First-principles data

When the (10-11) surface of MnTa4S8 (P63/mmc) (ending in half a plane of S over Mn, 2 S, 2 S and 4 Ta) is calculated with r²SCAN, the vacuum work function is 5.28 eV.
We ran r²SCAN on an YRu<sub>2</sub>RhB<sub>2</sub>(0 0 1) slab (Cmmm) (outermost layer half a layer of YB<sub>2</sub>, subsurface Ru<sub>2</sub>Rh) and found that its vacuum work function is 3.41 eV.
We ran r²SCAN on the (001) surface of NdIrIn2 (Cmcm) (ending in In over NdIr) and found that its vacuum work function is 3.95 eV.
We ran r²SCAN on the (10-11) surface of Sr2CuZnO2Se2 (P3m1) (ending in Zn over Se) and found that its vacuum work function is 5.11 eV.
We ran r²SCAN on a Zr<sub>2</sub>Se(1 1 0) slab (Pnnm) (outermost layer Zr, subsurface Se, Se (out of Zr<sub>2</sub>Se<sub>2</sub>) and Zr<sub>2</sub>Se) and found that its vacuum work function is 3.62 eV.
We ran r²SCAN on the (001) surface of SrGa4 (I4/mmm) (ending in Sr over Ga) and found that its vacuum work function is 2.32 eV.
We ran r²SCAN on the (01-11) surface of Sr3RhTi2O9 (P-3m1) (ending in Sr3O3 over RhTi2O6) and found that its vacuum work function is 3.08 eV.
We ran r²SCAN+rVV10 on a (010)-oriented AuTe2Cl surface (Cmcm, no. 63) (terminated by Cl over 2 Te) and found that its vacuum work function is 6.30 eV.
When the (011) surface of Nb4Mo3Ru (Pmmm) (ending in half a plane of NbRu over NbMo) is calculated with r²SCAN, the vacuum work function is 3.83 eV.
We ran r²SCAN on a Ca<sub>2</sub>Ni<sub>12</sub>P<sub>7</sub>(0001) slab (P-6) (outermost layer CaNi<sub>6</sub>P<sub>3</sub>, subsurface CaNi<sub>6</sub>P<sub>4</sub>) and found that its vacuum work function is 4.24 eV.
When a La<sub>2</sub>Sb(1 0 1) slab (I4/mmm) (outermost layer half a layer of La, subsurface La and Sb) is calculated with r²SCAN+rVV10, the vacuum work function is 2.84 eV.
When a TiCoPtZn(1 1 1) slab (F-43m) (outermost layer Co, subsurface Ti) is calculated with r²SCAN, the vacuum work function is 4.06 eV.
We ran r²SCAN on a TiNi<sub>2</sub>Cu(0 1 0) slab (Pmmn) (outermost layer TiCu, subsurface 2 Ni) and found that its vacuum work function is 3.36 eV.
When the (001) surface of EuNiSi2 (Cmcm) (ending in EuNiSi2 over EuNiSi2) is calculated with r²SCAN, the vacuum work function is 3.81 eV.
When a TaW<sub>2</sub>Mo(0 1 1) slab (Immm) (outermost layer W, subsurface Ta) is calculated with r²SCAN, the vacuum work function is 4.08 eV.
When a EuCu<sub>2</sub>Sn<sub>2</sub>(0 0 1) slab (C2/m) (outermost layer Sn, subsurface Cu) is calculated with r²SCAN, the vacuum work function is 4.52 eV.
When a MgCu2-type terbium dialuminide(1 1 0) slab (outermost layer Al, subsurface TbAl) is calculated with r²SCAN, the vacuum work function is 4.36 eV.
When an YPdGa<sub>2</sub>(0 1 0) slab (Cmcm) (outermost layer Y, subsurface 2 Ga) is calculated with r²SCAN, the vacuum work function is 3.38 eV.
We ran r²SCAN on the (110) surface of Ni2HfGa (Fm-3m) (ending in Ni2HfGa over Ni2HfGa) and found that its vacuum work function is 4.12 eV.
We ran r²SCAN on a Heusler GdAg<sub>2</sub>In(1 1 1) slab (outermost layer Ag, subsurface In) and found that its vacuum work function is 3.90 eV.
We ran r²SCAN on the (100) surface of Y6P2Se3S (C2/m) (ending in YPSe over Y) and found that its vacuum work function is 2.82 eV.
When a Ba<sub>4</sub>Nb<sub>14</sub>O<sub>23</sub>(0 1 0) slab (Cmmm) (outermost layer Ba<sub>2</sub>NbO<sub>4</sub>, subsurface Nb<sub>4</sub>O<sub>5</sub> and Ba<sub>2</sub>NbO<sub>4</sub>) is calculated with r²SCAN, the vacuum work function is 1.40 eV.
When a Li<sub>3</sub>Au(1 0 0) slab (Fm-3m) (outermost layer 2 Li, subsurface LiAu) is calculated with r²SCAN, the vacuum work function is 3.04 eV.
We ran r²SCAN on a Sc<sub>8</sub>CoCu<sub>2</sub>(0 1 0) slab (C2/m) (outermost layer Sc<sub>8</sub>CoCu<sub>2</sub>, subsurface Sc<sub>8</sub>CoCu<sub>2</sub>) and found that its vacuum work function is 3.48 eV.